compound  space group  system  functional  remark  calculated band gap E$_g$ [eV]
Ba$_2$PdHg$_3$Ga$_4$  P$\bar{4}$m2, tetragonal  -  hybrid DFT (HSE06)  -  0.0
ordered Pb3MgTe0.5S0.5Se3  I4mm, no. 107  -  DFT (PBEsol)  doubtful: the gap is so narrow that the bands may be crossed or inverted  0.1
HfSnPtSe$_6$  P3m1, trigonal  using the TiSnPtSe$_6$ cell parameters  HSE03  -  0.4
Zr2VCo2Cu  C2/m  -  TM  -  0.0
Zn$_5$STe$_4$  Imm2, orthorhombic  -  hybrid DFT (HSE06)  -  2.0
TaPt$_2$  Fd$\bar{3}$m, cubic  -  HSEsol  -  0.0
Hf$_4$ZrMn$_5$  P4/mmm, tetragonal  FM spin arrangement  v2-sregTM  -  0.0
MoF6  Pnma  -  GW (G₀W₀@r2SCAN)  -  7.6